First-principles data

Crystal  System  Method  Remark  Electronic adsorption energy ΔE_ads, exothermic negative [eV]
TiCl4 on the bare tantalum (110) surface  0.81 intact molecules per nm²  rev-vdW-DF2  the same calculation in r2SCAN+rVV10 missed its lab check  -3.93